{"formula": "diamond cubic Si", "case": "Ge(i) defect, charge +1, spin 1/2, about C3v symmetry, nucleus: Si with 4 Si at 2.35 to 2.36 Å, 5.76 Å from the atom with the most spin, mean of 3 alike", "xc": "PBEsol on HSE06 geometries", "remark": "this charge is never the stable one; probably depends on the cell's size; the isotropic part lacks core polarization", "²⁹Si isotropic hyperfine coupling constant [MHz]": -31.1, "b(²⁹Si) (A∥ = a + 2b) [MHz]": -0.15}